Simulation summary

ferroelectric orthorhombic hafnium oxide, Hf-site La, charge +2, spin 3/2, about C1 symmetry, nucleus: O with 3 Hf at 2.14 to 2.27 Å and 1 O at 2.29 Å, with the most spin by HSE06 (remark: a lower, rearranged state exists; the ground state is unsure; the defect's images may have set the spin's place; the electron may be partly the host's own) -> oxygen-17 hyperfine interaction tensor eigenvalue closest to zero 10.8 MHz, ¹⁷O A-tensor eigenvalue of intermediate magnitude 12.9 MHz, principal component of A(¹⁷O) with the largest absolute value -82.0 MHz, core correction A_1c to the ¹⁷O Fermi-contact hyperfine coupling 27.5 MHz
α-alumina, Al-site Si adjacent to Al-site Ca, charge -1, spin 1/2, about C1 symmetry, nucleus: O with 1 Si at 1.72 Å and 3 Al at 1.90 to 2.06 Å, 1.72 Å from the atom with the most spin by HSE06 (remark: this charge is never the stable one) -> oxygen-17 hyperfine interaction tensor eigenvalue closest to zero -68.5 MHz, ¹⁷O A-tensor eigenvalue of intermediate magnitude -69.0 MHz, principal component of A(¹⁷O) with the largest absolute value -88.0 MHz, core correction A_1c to the ¹⁷O Fermi-contact hyperfine coupling 3.49 MHz